Computed values

DFT-r2SCAN run on NbTiZrN₃ (C2/c, monoclinic), neutral antisite Nb on the Zr sublattice, 36-atom cell, from the pure elements finished: formation energy E_f = 1.43 eV
DFT-r2SCAN run on Al₅Ni₃Ru₃Ta (P4mm, tetragonal), Ru-site Fe (next to 8 Al, 1 Ni and 5 Ru), 1 in 12 finished: DOS near E_F (about ±0.4 eV) = 0.511 states/eV per atom
r²SCAN+SOC run on Ru₂MoHf₃ (110) surface (P4/mmm, tetragonal), 11.4 Å film (remark: doubtful: it includes the strain energy of another functional's geometry) finished: surface energy = 2.53 J m⁻²
r²SCAN+D3(BJ)-ATM run on SnAg₂SrS₃Se (P1, triclinic), Sn-site Bi, 1 in 4 (remark: doubtful: it includes the strain energy of another functional's geometry) finished: ΔE_sub = 1.45 eV